Calculated properties

Within PET-OMAD-S (machine-learned potential), orthorhombic W₂MoO₉ in Cmmm is found to have a lowest optical phonon at the zone centre (negative if imaginary) of -306.1 cm⁻¹. rhombohedral ZnSnO₃ in R3m (-1.2% equibiaxial strain in (0001)) was studied in PET-MAD-S 1.6+D3(BJ) (machine-learned potential), where its lowest optical phonon at the zone centre (negative if imaginary) equals 127.5 cm⁻¹. Within PET-OMat-S+D3(BJ) (machine-learned potential), rhombohedral Cd₂PI in R3m (-1.5% equibiaxial strain in (0001)) is found to have a lowest optical phonon at the zone centre (negative if imaginary) of 20.52 cm⁻¹. Within LCBOP (force field), hexagonal diamond (C) (+2% (0001) biaxial strain, out-of-plane dimension fixed) is found to have a lowest optical phonon at the zone centre (negative if imaginary) of 678.6 cm⁻¹. Within EAM (force field), monoclinic Au₄Ag in C2/m is found to have a lowest optical phonon at the zone centre (negative if imaginary) of 59.10 cm⁻¹. Within DFT (PBE), tetragonal ZrTiO₄ in I-4m2 (-1.6% equibiaxial strain in (001)) is found to have a lowest optical phonon at the zone centre (negative if imaginary) of -99.62 cm⁻¹ and a mean electronic relative permittivity of 5.547. Within MACE-MPA-0 (machine-learned potential), hexagonal Cu₃Sn in P6₃/mmc (+1.5% [1-100] uniaxial strain) is found to have a lowest optical phonon at the zone centre (negative if imaginary) of 74.57 cm⁻¹. Within DFT (PBEsol), orthorhombic TiHf₂NbSi₄ in Pmmm is found to have a lowest optical phonon at the zone centre (negative if imaginary) of 58.85 cm⁻¹. Within DFT (PBE), zinc-blende InAs (+3% equibiaxial strain in (110)) is found to have a lowest optical phonon at the zone centre (negative if imaginary) of 184.6 cm⁻¹. Within DFT (PBEsol), trigonal CdZnSSe in P3m1 (-1.6% [0001] uniaxial strain) is found to have a lowest optical phonon at the zone centre (negative if imaginary) of 40.45 cm⁻¹. Within SevenNet-0 (machine-learned potential), tetragonal MoTaW₂ in P4/mmm is found to have a lowest optical phonon at the zone centre (negative if imaginary) of 68.11 cm⁻¹. trigonal Ga₂AlAs₃ in P3m1 was studied in DFT-LDA, where its lowest optical phonon at the zone centre (negative if imaginary) equals 55.76 cm⁻¹. Within PET-OMat-S (machine-learned potential), tetragonal BaRu₂Sb₂S in P4/mmm is found to have a lowest optical phonon at the zone centre (negative if imaginary) of -207.6 cm⁻¹. rhombohedral InAlSe₃ in R-3c was studied in MACE-MPA-0 (machine-learned potential), where its lowest optical phonon at the zone centre (negative if imaginary) equals -75.03 cm⁻¹. Within RPBE, orthorhombic Ga in Cmce is found to have a lowest optical phonon at the zone centre (negative if imaginary) of 90.63 cm⁻¹. Within DFT (PBEsol), a sheet of GaSe is found to have a lowest optical phonon at the zone centre (negative if imaginary) of 54.13 cm⁻¹. Within PBE+D3(BJ), hexagonal CdS in P6₃mc (cell parameters taken from CdSe) is found to have a lowest optical phonon at the zone centre (negative if imaginary) of 45.59 cm⁻¹. tetragonal NbP in I4₁md (+0.8% equibiaxial strain in (001)) was studied in PET-OMAD-S (machine-learned potential), where its lowest optical phonon at the zone centre (negative if imaginary) equals 168.9 cm⁻¹. Within MACE-MPA-0 (machine-learned potential), Li3GaAs2Mo2O14 in P-1 is found to have a lowest optical phonon at the zone centre (negative if imaginary) of 69.30 cm⁻¹. Within rev-vdW-DF2, tetragonal Ge₂Si in I-4m2 (-1% equibiaxial strain in (110)) is found to have a lowest optical phonon at the zone centre (negative if imaginary) of 77.39 cm⁻¹. Within DFT (PBEsol), trigonal YAlN₂ in P3m1 is found to have a lowest optical phonon at the zone centre (negative if imaginary) of 169.9 cm⁻¹. Within DFT (PBE), orthorhombic TiAl₂ in Cmmm (-3.6% equibiaxial strain in (001)) is found to have a lowest optical phonon at the zone centre (negative if imaginary) of 227.3 cm⁻¹. Within PET-OMat-S (machine-learned potential), L12 PdAu₃ in Pm-3m is found to have a lowest optical phonon at the zone centre (negative if imaginary) of 85.99 cm⁻¹. monoclinic Pt₃NiGe₂Si₂ in Pm was studied in PET-OMat-S (machine-learned potential), where its lowest optical phonon at the zone centre (negative if imaginary) equals 49.92 cm⁻¹.